First-principles data

When Cu3Au-type Ir₃V is calculated with DFT-PBEsol (remark: not checked against measurements), the spin-summed Fermi surface area is 29.9 Å⁻², the average Fermi velocity is 6.47 ×10⁵ m/s and the g(EF), electronic density of states per atom at the Fermi level is 0.479 states/(eV atom).
We ran RPBE on L21 AlHfCu₂ (remark: not checked against measurements) and found that its spin-summed Fermi surface area is 25.3 Å⁻², its average Fermi velocity is 7.57 ×10⁵ m/s and its g(EF), electronic density of states per atom at the Fermi level is 0.319 states/(eV atom).
When TiSi2-type TiGe₂ (cell axes in order of increasing length a, b, c) is calculated with hybrid DFT (HSE06) (remark: not checked against measurements), the spin-summed Fermi surface area is 20.9 Å⁻², the average Fermi velocity is 8.85 ×10⁵ m/s and the g(EF), electronic density of states per atom at the Fermi level is 0.253 states/(eV atom).
We ran DFT (r2SCAN) on L12 Rh₃Nb (remark: not checked against measurements) and found that its spin-summed Fermi surface area is 32.4 Å⁻², its average Fermi velocity is 6.41 ×10⁵ m/s and its g(EF), electronic density of states per atom at the Fermi level is 0.501 states/(eV atom).
We ran DFT-PBEsol on ScCu2 (I4/mmm) (remark: not checked against measurements) and found that its spin-summed Fermi surface area is 22.8 Å⁻², its average Fermi velocity is 5.93 ×10⁵ m/s and its g(EF), electronic density of states per atom at the Fermi level is 0.395 states/(eV atom).
We ran DFT (r2SCAN) on hexagonal LiB (P6₃/mmc, hexagonal) (remark: not checked against measurements; the lattice has imaginary phonons at 295 K in one or more functionals) and found that its spin-summed Fermi surface area is 17.4 Å⁻², its average Fermi velocity is 8.58 ×10⁵ m/s and its g(EF), electronic density of states per atom at the Fermi level is 0.177 states/(eV atom).
When body-centered cubic Ta is calculated with r2SCAN+SOC (remark: not checked against measurements), the spin-summed Fermi surface area is 70.1 Å⁻², the average Fermi velocity is 6.73 ×10⁵ m/s and the g(EF), electronic density of states per atom at the Fermi level is 1.25 states/(eV atom).
When FeB-type TiSi is calculated with hybrid DFT (HSE06) (remark: not checked against measurements), the spin-summed Fermi surface area is 8.81 Å⁻², the average Fermi velocity is 4.83 ×10⁵ m/s and the g(EF), electronic density of states per atom at the Fermi level is 0.173 states/(eV atom).
We ran DFT-PBEsol on AlTi₂N MAX phase (remark: not checked against measurements) and found that its spin-summed Fermi surface area is 21.6 Å⁻², its average Fermi velocity is 4.10 ×10⁵ m/s and its g(EF), electronic density of states per atom at the Fermi level is 0.473 states/(eV atom).
We ran LAK on tetragonal Ru₂MgSc₃ (P4/mmm, tetragonal) (remark: not checked against measurements) and found that its spin-summed Fermi surface area is 24.0 Å⁻², its average Fermi velocity is 5.46 ×10⁵ m/s and its g(EF), electronic density of states per atom at the Fermi level is 0.561 states/(eV atom).
We ran RPBE on Ir2P (Fm-3m) (remark: not checked against measurements; the lattice has imaginary phonons at 295 K in one or more functionals) and found that its spin-summed Fermi surface area is 32.5 Å⁻², its average Fermi velocity is 10.9 ×10⁵ m/s and its g(EF), electronic density of states per atom at the Fermi level is 0.277 states/(eV atom).
We ran LAK on B2 RhAl (Pm-3m) (remark: not checked against measurements) and found that its spin-summed Fermi surface area is 17.0 Å⁻², its average Fermi velocity is 8.74 ×10⁵ m/s and its g(EF), electronic density of states per atom at the Fermi level is 0.211 states/(eV atom).
When SrNi3Ge2 (P63/mmc) is calculated with DFT (r2SCAN) (remark: not checked against measurements), the spin-summed Fermi surface area is 23.1 Å⁻², the average Fermi velocity is 6.34 ×10⁵ m/s and the g(EF), electronic density of states per atom at the Fermi level is 0.432 states/(eV atom).
When hexagonal Al₂Pt₃Sr (P6/mmm, hexagonal) is calculated with DFT (r2SCAN) (remark: not checked against measurements; the lattice has imaginary phonons at 295 K in one or more functionals), the spin-summed Fermi surface area is 19.8 Å⁻², the average Fermi velocity is 10.4 ×10⁵ m/s and the g(EF), electronic density of states per atom at the Fermi level is 0.245 states/(eV atom).
We ran hybrid DFT (HSE06) on FeB-type HfSi (remark: not checked against measurements) and found that its spin-summed Fermi surface area is 9.23 Å⁻², its average Fermi velocity is 6.51 ×10⁵ m/s and its g(EF), electronic density of states per atom at the Fermi level is 0.154 states/(eV atom).
When L12 LuAl₃ is calculated with LAK (remark: not checked against measurements), the spin-summed Fermi surface area is 23.0 Å⁻², the average Fermi velocity is 10.8 ×10⁵ m/s and the g(EF), electronic density of states per atom at the Fermi level is 0.263 states/(eV atom).
When tetragonal Pt₈Ti (I4/mmm, tetragonal) is calculated with TASK (remark: not checked against measurements), the spin-summed Fermi surface area is 40.1 Å⁻², the average Fermi velocity is 5.75 ×10⁵ m/s and the g(EF), electronic density of states per atom at the Fermi level is 0.914 states/(eV atom).
When AlTi₂C MAX phase (P6₃/mmc, hexagonal) is calculated with r2SCAN+SOC (remark: not checked against measurements), the spin-summed Fermi surface area is 18.5 Å⁻², the average Fermi velocity is 5.31 ×10⁵ m/s and the g(EF), electronic density of states per atom at the Fermi level is 0.305 states/(eV atom).
We ran DFT (r2SCAN) on tetragonal Ni₂YGe₂ (I4/mmm, tetragonal) (remark: not checked against measurements) and found that its spin-summed Fermi surface area is 27.3 Å⁻², its average Fermi velocity is 5.49 ×10⁵ m/s and its g(EF), electronic density of states per atom at the Fermi level is 0.596 states/(eV atom).
When C40 NbSi₂ is calculated with RPBE (remark: not checked against measurements), the spin-summed Fermi surface area is 15.2 Å⁻², the average Fermi velocity is 4.43 ×10⁵ m/s and the g(EF), electronic density of states per atom at the Fermi level is 0.378 states/(eV atom).
We ran r2SCAN+SOC on L12 Ga₃Sc (Pm-3m, cubic) (remark: not checked against measurements) and found that its spin-summed Fermi surface area is 33.0 Å⁻², its average Fermi velocity is 9.47 ×10⁵ m/s and its g(EF), electronic density of states per atom at the Fermi level is 0.431 states/(eV atom).
We ran RPBE on Al2Ti (Cmmm) (with the a axis shorter than b) (remark: not checked against measurements) and found that its spin-summed Fermi surface area is 15.8 Å⁻², its average Fermi velocity is 4.38 ×10⁵ m/s and its g(EF), electronic density of states per atom at the Fermi level is 0.426 states/(eV atom).
When tetragonal Co₂HfSi₂ (I4/mmm, tetragonal) is calculated with RPBE (remark: not checked against measurements), the spin-summed Fermi surface area is 24.1 Å⁻², the average Fermi velocity is 4.73 ×10⁵ m/s and the g(EF), electronic density of states per atom at the Fermi level is 0.488 states/(eV atom).
When tetragonal Be₂Ta₃ (P4/mbm, tetragonal) is calculated with hybrid DFT (HSE06) (remark: not checked against measurements), the spin-summed Fermi surface area is 31.8 Å⁻², the average Fermi velocity is 5.37 ×10⁵ m/s and the g(EF), electronic density of states per atom at the Fermi level is 0.558 states/(eV atom).